Calculated properties

orthorhombic In5SnY2 (space group No. 55) | r2SCAN | electronic density of states at the Fermi level N(EF): 0.34 per eV per atom
tetragonal Nb3Si4Y2 (space group No. 92) | r2SCAN | electronic density of states at the Fermi level N(EF): 0.37 per eV per atom
tetragonal AlAuSn (space group No. 129) | r2SCAN | electronic density of states at the Fermi level N(EF): 0.29 per eV per atom
orthorhombic ordered W0.5Mo0.5Ni3 (space group No. 25) | r2SCAN | electronic density of states at the Fermi level N(EF): 0.68 per eV per atom
tetragonal Ga3MgY4 (space group No. 123) | r2SCAN | electronic density of states at the Fermi level N(EF): 0.56 per eV per atom
monoclinic In2SnTe4U (space group No. 10) | r2SCAN+rVV10 | electronic density of states at the Fermi level N(EF): 0.44 per eV per atom
orthorhombic La4Sn8Zn (space group No. 25) | r2SCAN | electronic density of states at the Fermi level N(EF): 0.32 per eV per atom
orthorhombic CuSn6Sr2 (space group No. 38) | r2SCAN | electronic density of states at the Fermi level N(EF): 0.36 per eV per atom
ScPd2Si2 (space group Cmc21) | r2SCAN | electronic density of states at the Fermi level N(EF): 0.46 per eV per atom
Y2PdGa12 (space group P4/nbm) | r2SCAN | electronic density of states at the Fermi level N(EF): 0.24 per eV per atom
tetragonal In8NiY2 (space group No. 123) | r2SCAN | electronic density of states at the Fermi level N(EF): 0.38 per eV per atom
Ba2MgAg4Ga3 (space group P-4m2) | r2SCAN | electronic density of states at the Fermi level N(EF): 0.69 per eV per atom
monoclinic Ir2La8Pt3 (space group No. 12) | r2SCAN | electronic density of states at the Fermi level N(EF): 0.78 per eV per atom
hexagonal Pd12Si7Sr2 (space group No. 174) | r2SCAN | electronic density of states at the Fermi level N(EF): 0.45 per eV per atom
orthorhombic IrNbNiRu (space group No. 47) | r2SCAN | electronic density of states at the Fermi level N(EF): 0.57 per eV per atom
orthorhombic TiVW (space group No. 74) | r2SCAN | electronic density of states at the Fermi level N(EF): 1.50 per eV per atom
cubic HoInPt4 (space group No. 216) | r2SCAN | electronic density of states at the Fermi level N(EF): 0.58 per eV per atom
cubic GaLi2Pd (space group No. 216) | r2SCAN | electronic density of states at the Fermi level N(EF): 0.34 per eV per atom
Y5IrIn4 (space group P4/mmm) | r2SCAN | electronic density of states at the Fermi level N(EF): 0.45 per eV per atom
Mg6AuIn (space group P-6m2) | r2SCAN | electronic density of states at the Fermi level N(EF): 0.30 per eV per atom
triclinic Ca13Pd2 (space group No. 2) | r2SCAN | electronic density of states at the Fermi level N(EF): 0.93 per eV per atom
monoclinic BiSe3Si2Y6 (space group No. 12) | r2SCAN+rVV10 | electronic density of states at the Fermi level N(EF): 0.19 per eV per atom
Sr8CoMn2N8 (space group C2/m) | r2SCAN | electronic density of states at the Fermi level N(EF): 0.22 per eV per atom
orthorhombic Ge4La2PdRh (space group No. 38) | r2SCAN | electronic density of states at the Fermi level N(EF): 0.50 per eV per atom